First-principles data

Compound  Symmetry  System  Theory  Remark  Result
gas-phase reaction SiMe2F2 → SiMeF2 + Me  -  -  r²SCAN-D4//PBE0-D3(BJ)  -  bond-breaking enthalpy at 298 K 380.7 kJ/mol
vanadium trialuminide  I4/mmm  cleavage on the (001) plane, D022 structure, cut between atomic planes 2.06 Å apart, with Al outermost on one side and V and Al on the other  r²SCAN+rVV10 on r²SCAN geometries  not checked against measurements; r2SCAN probably overstates the clean faces' magnetism  ideal work of separation to form two surfaces relaxed with (1×1) periodicity 4.70 J/m²; rigid decohesion energy (sum over both surfaces, no relaxation) 4.77 J/m²; maximum traction under rigid separation (estimated at the r2SCAN peak-traction opening) 29.3 GPa